Computed values

Q: What does PBE give for a (111)-oriented surface of fluorite-type NiSi$_2$ (film 15.5 angstroms in thickness)?
A: The work function Φ is 4.63 eV.
Experiment gives NiSi2 (Fm-3m) a work function of 5.03 eV.

Task: estimate the PBEsol result for a (10-10)-oriented surface of CoNi (space group R-3m) (film 4.2 angstroms in thickness).
Answer: work function Φ 4.78 eV

Task: estimate the PBE result for the (0001) surface of hcp Au (space group P63/mmc) (12.0 Å film).
Answer: work function Φ 5.23 eV
Experimentally, Au (fcc, Fm-3m) has a work function of 5.22 eV (293 K, photoelectric).

Task: estimate the PBEsol result for a (101)-oriented surface of Ta$_2$Si (space group I4/mcm) (film 7.9 angstroms in thickness).
Answer: work function Φ 3.91 eV

Q: What does PBE give for the (010) surface of TaNbP4 (space group Cm) (9.9 Å film)?
A: The work function Φ is 4.48 eV.

Q: What does PBE+D3(BJ) give for the (100) surface of Li3AlGa2O6 (space group C2/m) (4.2 Å film)?
A: The work function Φ is 4.92 eV.

Q: What does optB88-vdW give for a (110)-oriented surface of MgZrRuIn (space group P4mm) (film 4.6 angstroms in thickness)?
A: The work function Φ is 3.82 eV.

Q: What does LDA give for a (0001)-oriented surface of hcp Pd (space group P6$_3$/mmc) (film 13.7 angstroms in thickness)?
A: The work function Φ is 5.76 eV.
Experiment gives Pd (Fm-3m) a work function of 5 eV (polycrystal, outgassed and annealed at high temperature in high vacuum).

Q: What does PBE give for a thin film exposing the (100) face of VO$_2$ (thickness ~11 Å, Se replacing the outermost O atoms) (remark: doubtful)?
A: The work function Φ is 4.88 eV.

Task: estimate the PBE result for a (101)-oriented surface of C11b WSi$_2$ (film 9.0 angstroms in thickness).
Answer: work function Φ 5.01 eV
Measurements on WSi2 (I4/mmm) find a work function of 4.7 eV (300 K).

Q: What does PBE+D2 give for the (001) surface of FeB-type TiSi (space group Pnma) (10.0 Å film)?
A: The work function Φ is 4.08 eV.

Q: What does PBEsol give for a (100)-oriented surface of Ca$_2$CuO$_2$Cl$_2$ (space group I4/mmm) (film 7.7 angstroms in thickness)?
A: The work function Φ is 5.06 eV.

Task: estimate the PBEsol result for the (001) surface of CoRu (space group Cmcm) (7.8 Å film).
Answer: work function Φ 5.15 eV

Q: What does WC give for a (110)-oriented surface of AuIn$_4$ (space group Ccce) (film 8.3 angstroms in thickness)?
A: The work function Φ is 4.00 eV.

Q: What does LDA give for a (010)-oriented surface of Zr$_2$CoP (space group P2$_1$/m) (film 5.5 angstroms in thickness)?
A: The work function Φ is 3.72 eV.

Task: estimate the r²SCAN+D3(BJ) result for As substituting for Te (6-fold site) in a sheet of Sb2Te3 (under -2% of biaxial strain in its plane, 16.7% As).
Answer: work function Φ 5.04 eV

Q: What does PBE give for the (11-20) surface of CdSnSb2 (space group R3m) (6.9 Å film)?
A: The work function Φ is 4.74 eV.

Task: estimate the optB88-vdW result for a 2D slab of BiNbC$_2$ (space group R3m) (2L) (remark: doubtful).
Answer: work function Φ 6.01 eV

Task: estimate the r²SCAN result for the (11-20) surface of NbMoCN (space group P3m1) (5.9 Å film).
Answer: work function Φ 3.69 eV

Task: estimate the PBE result for a thin film exposing the (111) face of Cu (thickness ~10 Å, Ir replacing the outermost Cu atoms).
Answer: work function Φ 5.76 eV

Q: What does PBEsol give for the (110) surface of fluorite-type Al2Cu (space group Fm-3m) (6.1 Å film)?
A: The work function Φ is 4.54 eV.

Task: estimate the PBEsol result for a (001)-oriented surface of Co2Si-type Ni$_2$Ge (film 14.6 angstroms in thickness).
Answer: work function Φ 4.39 eV

Task: estimate the LDA result for the (001) surface of MnP-type PtGe (space group Pnma) (6.1 Å film).
Answer: work function Φ 4.87 eV

Task: estimate the r²SCAN result for a 2D slab of BaZrTe$_6$ (space group Amm2) (2L) (remark: doubtful).
Answer: work function Φ 4.48 eV

Q: What does PBEsol give for the (100) surface of Fe3PtNi2 (space group C2/m) (7.7 Å film)?
A: The work function Φ is 4.28 eV.

Task: estimate the PBEsol result for the (11-20) surface of CoAgCu2 (space group P-6m2) (6.5 Å film).
Answer: work function Φ 4.48 eV

Task: estimate the r²SCAN result for the (110) surface of KHg2 (space group Imma) (10.8 Å film).
Answer: work function Φ 2.67 eV

Task: estimate the WC result for the (001) surface of W2Mo (space group I4/mmm) (14.2 Å film).
Answer: work function Φ 4.18 eV

Task: estimate the PBE result for the (11-20) surface of TiS (space group P-6m2) (8.0 Å film).
Answer: work function Φ 3.57 eV

Task: estimate the rev-vdW-DF2 result for a 2D slab of TaWS$_4$ (space group Cm) (2L).
Answer: work function Φ 5.92 eV

Task: estimate the PBEsol result for the (10-11) surface of Mo2N (space group R-3m) (7.4 Å film).
Answer: work function Φ 4.04 eV
In experiments on Mo2N (phase not stated), the work function is 5.33 eV.

Q: What does PBEsol give for a (001) film of Sr2AuC (about 10 Å thick, with Hg for the outermost Au)?
A: The work function Φ is 2.89 eV.